Simulation summary

tetragonal MgGaAl in I4mm, #107 by SCAN -> average volume per atom 18.0 Å³/atom
rhombohedral Zr₂GaC in R3m, #160 by HSE06 -> softest optical mode frequency at q = 0 (negative if unstable) 104.4 1/cm
monoclinic Sc₃HfZr₂P₆ in C2/m, #12 by r²SCAN -> computed band gap 0.00 eV
tetragonal Ti₅Ru in P4/mmm, #123 by AM05 -> average volume per atom 15.8 Å³/atom
monoclinic Li₂Ga₂SeTe₃ in C2, #5 by PBE0+SOC -> computed smallest direct gap 3.059 eV
Ge2SeTe in R3m by HLE17 -> computed smallest direct gap 1.522 eV
stannite Cu₂ZnSnSe₄, under uniaxial strain of -2.4% in the [110] direction by PET-OMAD-S (machine-learned potential) -> strain energy per atom 2.767 meV per atom, uniaxial stress σ (positive in tension) -1.632 GPa
monoclinic Au₃Ag₂ in C2/m, #12, P = 8 GPa by r²SCAN -> cell length a 9.465 Å, cell parameter along the b axis 2.860 Å, unit cell dimension c 7.005 Å, crystal density 16.20 g/cm^3, average nearest-neighbor distance ⟨d_NN⟩ 2.850 Å, min. Ag–1NN distance 2.850 Å
monoclinic HfPbSi₂CGe₃ in Cm, #8 by PBEsol (remark: without LO-TO splitting) -> highest phonon wavenumber at q = 0 (without LO–TO splitting) 702 1/cm
tetragonal Ag₂TeBr₄I₂ in I4/m, #87 by r²SCAN -> computed smallest direct gap 1.124 eV
tetragonal Cs₂Mg₂AsSb in P4mm, #99 by PET-MAD-S 1.6 (machine-learned potential) (remark: without LO-TO splitting) -> highest phonon wavenumber at q = 0 (without LO–TO splitting) 264 1/cm
cubic Y₂CuIn in Fm3̄m, #225 by WC -> softest optical mode frequency at q = 0 (negative if unstable) 49.80 1/cm
Be4S3O in P-43m by r²SCAN -> computed band gap 2.97 eV
tetragonal RuRh₃Al₄ in P4/mmm, #123 by r²SCAN -> ρ_ab (phonon-limited, 300 K) 4.739 uOhm cm, 300 K lattice-scattering resistivity along c 4.019 uOhm cm, electron-phonon coupling constant λ 0.104, conduction-electron mean free path at room temperature 51.75 nm
monoclinic LaY₄Si₂O₁₂ in C2/m, #12 by SevenNet-0 (machine-learned potential) -> Debye temperature from elastic constants 509.6 K
tetragonal Ti₃Pd₅ in P4/mmm, #123, (110)-plane biaxial strain: +1.6% by PBEsol (remark: without LO-TO splitting) -> highest phonon wavenumber at q = 0 (without LO–TO splitting) 256 1/cm
monoclinic CrPt₂Ni₂ in C2/m, #12, using the WPt₂Ni₂ cell parameters by LDA -> magnetization M 0.11 μ_B/atom
Sb4Se3 in R-3m, +1% uniaxial strain along [1-100] by r2SCAN+D3(BJ) -> mean transverse strain ε_trans -0.448 %
monoclinic TaGaSCl₄ in C2, #5 by rVV10 -> softest optical mode frequency at q = 0 (negative if unstable) 20.66 1/cm
GaVO4 in F-43m by r²SCAN -> softest optical mode frequency at q = 0 (negative if unstable) -58.65 1/cm, average ε_∞ 2.603, isotropically averaged refractive index n(λ → ∞) 1.613, signed birefringence (n_ε − n_ω) 0.000
rhombohedral PbCdSSe in R3m, #160 by PBEsol -> directionally averaged hole effective mass (harmonic mean) 0.435 m₀, modulus of rigidity (Hill average) 25.71 GPa, isotropic Young's modulus in the Voigt–Reuss–Hill (VRH) scheme 68.34 GPa, elastic tensor component C11 99.05 GPa, elastic tensor component C12 50.06 GPa
tetragonal CsLiO in P4/nmm, #129 by PET-OMat-S (machine-learned potential) -> elastic tensor component C44 1.54 GPa, ν (Hill average) 0.226
trigonal TeSbI in P3m1, #156 by TASK -> computed smallest direct gap 1.417 eV
tetragonal ordered YAs₀.₂Sb₀.₈ in I4/mmm, #139 by MACE-MPA-0 (machine-learned potential) -> elastic tensor component C44 26.37 GPa, ν (Hill average) 0.243, v_L (polycrystal) 4.385 km s⁻¹, transverse wave speed c_T in a polycrystalline solid 2.554 km s⁻¹, Debye temperature from elastic constants 274.4 K